When the (100) surface of CuMnO2 (C2/m, monoclinic) (on: cation) is calculated with r2SCAN+U, the CO adsorption energy at a metal or metalloid cation site is -0.27 eV, the H2O adsorption energy at a metal or metalloid cation site is -0.43 eV and the ΔΔE_ads(CO − H2O) at a metal/metalloid ion site is 0.16 eV. When the (100) surface of Cu2NiTiO4 (P2/c, monoclinic) (on: cation) is calculated with r2SCAN+U, the CO adsorption energy at a metal or metalloid cation site is -2.16 eV, the H2O adsorption energy at a metal or metalloid cation site is -2.48 eV and the ΔΔE_ads(CO − H2O) at a metal/metalloid ion site is 0.32 eV.